r²SCAN with HSE06 band edges gives an O-for-C substitution in 4H-carborundum (2b site, CN = 4 (Si), d_avg = 1.88 Å) (remark: a further charge may be stable) a maximum stable charge state, q_max of 2 e and a lowest stable charge state of 0.00 e.
hybrid DFT (HSE06) predicts that F in an interstitial position in indium monophosphide (remark: a lower state may be missing; this method missed its lab check) has a maximum stable charge state, q_max of 1 e and a lowest stable charge state of -1 e.
hybrid DFT (HSE06) gives a vanadium-for-Zn substitution in zinc monoxide (remark: a further charge may be stable; this method missed its lab check) a maximum stable charge state, q_max of 3 e and a lowest stable charge state of 0.00 e.
DD-RSH-CAM gives a Hf-for-Ta substitution in ferroelectric lithium metatantalate (remark: a further charge may be stable; this method missed its lab check) a maximum stable charge state, q_max of 3 e and a lowest stable charge state of -1 e.
hybrid DFT (HSE06) gives a Cr-for-La substitution in A-type lanthanum sesquioxide (remark: this method missed its lab check) a maximum stable charge state, q_max of 3 e and a lowest stable charge state of -3 e.
hybrid DFT (HSE06) gives a La-for-Ge substitution in zinc-blende Ge₀.₅Si₀.₅ (F4̄3m) (remark: not checked against measurements) a maximum stable charge state, q_max of 1 e and a lowest stable charge state of -1 e.
r²SCAN with HSE06 band edges predicts that an As-for-Pb substitution in rhombohedral lead zirconate titanate 50/50 (R3m) (lattice site of multiplicity 3 and Wyckoff letter a, bonded to 9 O, bond lengths averaging 2.77 Å) (remark: a further charge may be stable; this method missed its lab check) has a maximum stable charge state, q_max of 3 e and a lowest stable charge state of 1 e.
dielectric-dependent range-separated hybrid r²SCAN predicts that Se on In's site in free-standing monolayer InSe has a highest thermodynamically stable charge state of 1 e and a most negative stable charge state of -1 e.
DD-RSH-CAM gives a Hf-for-Ge substitution in cristobalite-like germanium(IV) selenide (I4̄2d) (remark: a charge may not be stable; a further charge may be stable) a maximum stable charge state, q_max of 2 e.
hybrid DFT (HSE06) predicts that Mo in an interstitial position in monoclinic ordered Sc₀.₁₂₅Al₀.₈₇₅N (Cm) (chemically ordered alloy) (remark: a lower state may be missing; a further charge may be stable; this method missed its lab check) has a maximum stable charge state, q_max of 5 e and a lowest stable charge state of 0.00 e.
hybrid DFT (HSE06) gives F in an interstitial position in cubic ordered In₀.₇₅Al₀.₂₅As (P4̄3m) (chemically ordered alloy) (remark: a lower state may be missing; this method missed its lab check) a maximum stable charge state, q_max of 1 e and a lowest stable charge state of -1 e.
r²SCAN+rVV10 with HSE06 band edges predicts that a Sb-for-Te substitution in monoclinic diarsenic tritelluride (4i Wyckoff site, 3 As neighbours, mean distance 2.82 Å) (remark: a charge may not be stable; a further charge may be stable; this method missed its lab check) has a maximum stable charge state, q_max of 1 e and a lowest stable charge state of -1 e.